As2 Be1 Ca1 in P2$_{1}$/m, no. 11 / r2SCAN / bulk modulus 62 GPa
HfCrGe in Pnma / PBE / bulk modulus 125 GPa